Relaxed structures from a DFT study of these cases, among others:
- the reaction O(surface) + 2 HF(g) → 2 F(surface) + H2O(g) on initially bare α-Al2O3(0001), after replacing 0.7 O per nm² by 2 F each
- the reaction O(surface) + F2(g) → 2 F(surface) + 1/2 O2(g) on initially bare α-Al2O3(0001), after replacing 0.7 O per nm² by 2 F each
- the reaction O(surface) + 2 HF(g) → 2 F(surface) + H2O(g) on initially bare α-Al2O3(0001), after replacing 2.9 O per nm² by 2 F each
- the reaction O(surface) + F2(g) → 2 F(surface) + 1/2 O2(g) on initially bare α-Al2O3(0001), after replacing 2.9 O per nm² by 2 F each
- the removal of one surface atom as AlF3(g) on initially bare α-Al2O3(0001), after replacing 2.9 O per nm² by 2 F each
- the reaction O(surface) + 2 HF(g) → 2 F(surface) + H2O(g) on initially bare α-Al2O3(0001), after replacing 5.1 O per nm² by 2 F each
- the reaction O(surface) + F2(g) → 2 F(surface) + 1/2 O2(g) on initially bare α-Al2O3(0001), after replacing 5.1 O per nm² by 2 F each
- the removal of one surface atom as AlF3(g) on initially bare α-Al2O3(0001), after replacing 5.1 O per nm² by 2 F each

They can include metastable forms and reference structures, such as a clean host or a free molecule. Learned potentials proposed many of the starting structures, and made any amorphous part.

The surface at one coverage (Al56F28O70), relaxed in r2SCAN+rVV10 with the first 35 atoms held:
154
Lattice="12.5758 0 0 -6.2879 10.891 0 0 0 26" pbc="T T F"
Al 0.001 0 2
Al 8.085 1.556 2
Al 3.594 3.112 2
Al -0.897 4.668 2
Al 7.187 6.224 2
Al 2.696 7.78 2
Al -1.796 9.335 2
O 11.002 0.59 2.137
O 1.299 1.069 2.137
O 3.871 1.453 2.137
O 6.511 2.146 2.137
O 9.383 2.625 2.137
O -0.621 3.009 2.137
O 2.019 3.702 2.137
O 4.892 4.181 2.137
O 7.464 4.565 2.137
O -2.472 5.258 2.137
O 0.401 5.737 2.137
O 2.972 6.121 2.137
O 5.612 6.814 2.137
O -4.091 7.293 2.137
O -1.519 7.677 2.137
O 1.121 8.369 2.137
O 3.994 8.848 2.137
O 6.565 9.233 2.137
O -3.37 9.925 2.137
O -0.498 10.404 2.137
O 2.074 10.789 2.137
Al 5.391 1.038 3.002
Al 0.899 2.594 3.002
Al 8.984 4.149 3.002
Al 4.492 5.705 3.002
Al 0.001 7.261 3.002
Al -4.491 8.817 3.002
Al 3.594 10.373 3.002
Al 2.696 0.518 3.283
Al 10.784 2.074 3.271
Al 6.286 3.638 3.279
Al 1.8 5.188 3.282
Al -2.699 6.742 3.28
Al 5.391 8.294 3.286
Al 0.9 9.85 3.277
O 4.281 0.061 4.29
O 6.788 0.556 4.289
O 9.599 0.935 4.269
O -0.205 1.618 4.268
O 2.305 2.113 4.284
O 5.111 2.486 4.289
O 7.861 3.177 4.267
O 10.38 3.667 4.267
O 0.618 4.041 4.27
O 3.373 4.736 4.275
O 5.886 5.229 4.277
O 8.691 5.604 4.279
O -1.116 6.292 4.274
O 1.397 6.782 4.28
O 4.206 7.158 4.282
O 6.974 7.849 4.284
O -3.091 8.331 4.282
O -0.285 8.713 4.284
O 2.475 9.401 4.285
O 4.996 9.893 4.278
O -4.766 10.269 4.284
Al 0.017 0 5.15
Al 8.084 1.567 5.124
Al 3.593 3.127 5.149
Al -0.894 4.668 5.127
Al -1.802 9.319 5.144
Al 7.167 6.231 5.176
Al 2.699 7.768 5.173
Al 5.387 1.04 5.622
Al 0.919 2.592 5.612
Al 8.97 4.182 5.593
Al 4.494 5.73 5.639
Al -0.01 7.232 5.62
Al -4.501 8.803 5.637
Al 3.624 10.354 5.594
O 8.386 0.14 6.441
O 11.204 0.512 6.416
O 9.164 2.529 6.426
O -0.622 3.209 6.425
O 7.45 4.767 6.436
O -2.273 5.134 6.431
O 0.21 5.603 6.448
O 1.108 0.973 6.486
O 3.878 1.661 6.474
O 6.705 2.025 6.502
O 2.204 3.589 6.479
O 4.688 4.076 6.455
O 2.962 6.332 6.476
O 5.808 6.714 6.478
O 8.31 7.184 6.488
O -1.501 7.891 6.497
O 1.296 8.235 6.466
O 3.772 8.741 6.465
O 6.566 9.454 6.475
O -3.179 9.806 6.475
O -0.662 10.29 6.486
Al 10.737 2.095 7.218
Al 0.977 9.84 7.207
Al 6.269 3.654 7.336
Al 2.694 0.515 7.391
Al 1.783 5.212 7.412
Al -2.715 6.687 7.44
Al 5.345 8.32 7.463
Al 8.137 1.561 7.718
Al 3.597 3.102 7.716
Al -0.93 4.614 7.678
Al -1.806 9.32 7.709
Al 6.275 10.86 7.725
Al 7.231 6.226 7.773
Al 2.686 7.755 7.798
F 5.141 2.793 8.514
F 7.675 3.077 8.547
F 0.588 4.266 8.51
F 6.109 5.061 8.492
F -1.291 6.135 8.496
F -4.768 10.591 8.548
F -2.265 10.791 8.533
F 7.013 0.419 8.569
O 9.682 1.149 8.587
F -0.44 1.564 8.573
F 2.583 1.943 8.554
O -2.01 3.498 8.591
F 3.105 4.544 8.572
O 8.755 5.745 8.565
O 4.226 7.407 8.63
F 6.747 7.731 8.554
F -2.772 8.161 8.583
F -0.22 9.05 8.608
O 2.217 9.387 8.628
O 5.117 9.84 8.555
O 1.6 6.598 8.655
Al 3.703 10.367 9.507
Al 8.946 4.506 9.828
Al 10.722 2.196 9.859
Al 0.95 9.812 10.018
Al 4.489 7.383 10.336
Al 1.385 6.519 10.376
F 10.94 0.637 10.63
F 9.288 2.852 10.616
F 2.278 10.775 10.632
F 4.005 9.008 10.74
F 7.61 4.74 10.762
F -2.242 5.091 10.807
F 1.322 8.26 10.805
F -0.693 3.112 10.877
F -0.318 6.521 10.924
F -0.37 10.321 10.852
F 1.173 4.846 11.003
F 3.08 6.518 10.966
F 5.817 6.915 11.142
Al -0.613 4.81 11.466
F -0.663 4.775 13.095

The surface at one coverage (Al56F28O70), relaxed in r2SCAN+rVV10 with the first 35 atoms held:
154
Lattice="12.5758 0 0 -6.2879 10.891 0 0 0 26" pbc="T T F"
Al 0.001 0 2
Al 8.085 1.556 2
Al 3.594 3.112 2
Al -0.897 4.668 2
Al 7.187 6.224 2
Al 2.696 7.78 2
Al -1.796 9.335 2
O 11.002 0.59 2.137
O 1.299 1.069 2.137
O 3.871 1.453 2.137
O 6.511 2.146 2.137
O 9.383 2.625 2.137
O -0.621 3.009 2.137
O 2.019 3.702 2.137
O 4.892 4.181 2.137
O 7.464 4.565 2.137
O -2.472 5.258 2.137
O 0.401 5.737 2.137
O 2.972 6.121 2.137
O 5.612 6.814 2.137
O -4.091 7.293 2.137
O -1.519 7.677 2.137
O 1.121 8.369 2.137
O 3.994 8.848 2.137
O 6.565 9.233 2.137
O -3.37 9.925 2.137
O -0.498 10.404 2.137
O 2.074 10.789 2.137
Al 5.391 1.038 3.002
Al 0.899 2.594 3.002
Al 8.984 4.149 3.002
Al 4.492 5.705 3.002
Al 0.001 7.261 3.002
Al -4.491 8.817 3.002
Al 3.594 10.373 3.002
Al 2.695 0.518 3.283
Al 10.778 2.072 3.28
Al 6.29 3.627 3.279
Al 1.799 5.187 3.275
Al -2.692 6.747 3.281
Al 5.391 8.301 3.278
Al 0.898 9.858 3.283
O 4.275 0.071 4.284
O 6.791 0.556 4.279
O 9.596 0.932 4.282
O -0.217 1.618 4.275
O 2.3 2.112 4.278
O 5.107 2.49 4.287
O 7.866 3.182 4.283
O 10.384 3.672 4.276
O 0.616 4.046 4.275
O 3.382 4.732 4.278
O 5.896 5.225 4.274
O 8.7 5.598 4.283
O -1.114 6.293 4.28
O 1.398 6.788 4.276
O 4.21 7.157 4.278
O 6.974 7.847 4.269
O -3.089 8.34 4.279
O -0.284 8.717 4.285
O 2.477 9.401 4.284
O 4.989 9.888 4.275
O -4.775 10.264 4.275
Al -0.9 4.668 5.137
Al 7.189 6.238 5.12
Al 2.692 7.787 5.147
Al 8.082 1.552 5.17
Al 3.602 3.104 5.168
Al -1.804 9.343 5.157
Al 6.29 10.873 5.151
Al 5.38 1.032 5.629
Al 0.895 2.565 5.592
Al 8.987 4.157 5.617
Al 4.505 5.714 5.596
Al -0.003 7.289 5.613
Al -4.487 8.83 5.635
Al 3.594 10.368 5.624
O 11.198 0.469 6.448
O 1.099 0.948 6.446
O 2.216 3.583 6.425
O 0.227 5.643 6.449
O 2.956 6.345 6.424
O 5.821 6.701 6.44
O 8.384 0.114 6.488
O 3.875 1.687 6.502
O 6.705 2.014 6.457
O 9.196 2.536 6.45
O -0.602 3.238 6.46
O 4.698 4.098 6.473
O 7.455 4.779 6.49
O -2.275 5.154 6.466
O 8.327 7.18 6.455
O -1.511 7.908 6.47
O 1.308 8.251 6.494
O 3.803 8.74 6.476
O 6.556 9.428 6.466
O -3.186 9.836 6.473
O -0.685 10.306 6.477
Al 1.829 5.152 7.195
Al 10.787 2.058 7.321
Al 6.277 3.571 7.291
Al 2.664 0.571 7.442
Al -2.647 6.746 7.407
Al 5.364 8.261 7.436
Al 0.901 9.869 7.397
Al 7.222 6.261 7.65
Al -0.864 4.724 7.713
Al 2.744 7.795 7.73
Al -1.817 9.37 7.72
Al 6.274 10.871 7.717
Al 8.175 1.559 7.797
Al 3.546 3.117 7.808
F 7.057 0.418 8.545
F 5.134 2.815 8.517
F 7.564 3.091 8.514
F -1.905 3.571 8.547
F 6.765 7.707 8.513
F -2.871 8.209 8.525
F 5.238 9.715 8.539
F -4.78 10.499 8.524
O 9.699 1.332 8.626
O -0.396 1.507 8.624
O 2.372 2.02 8.595
O 0.69 4.289 8.604
O 3.165 4.743 8.634
F 6.039 5.188 8.554
F 8.668 5.891 8.559
O -1.367 6.166 8.628
F 1.579 6.623 8.59
O 4.226 7.292 8.56
F -0.299 9.037 8.55
F 2.187 9.232 8.566
F -2.293 10.834 8.558
Al 0.882 2.595 9.376
Al 4.448 5.847 9.571
Al 1.764 5.148 9.88
Al 10.749 1.613 10.032
Al -1.279 6.38 10.337
F -0.432 2.673 10.641
F 4.937 4.379 10.626
F 1.821 3.576 10.665
F 3.005 6.081 10.698
F 5.682 6.524 10.715
F 0.358 5.846 10.752
F 9.58 2.728 10.885
F 10.919 0.304 11.01
F -2.225 5.105 11.041
F -1.561 7.813 11.054
F 7.963 5.659 11.412
F 7.232 3.531 11.518
Al 6.256 5.067 11.632
Al 8.939 4.145 11.712
F 5.777 5.227 13.182
F 9.306 4.06 13.299
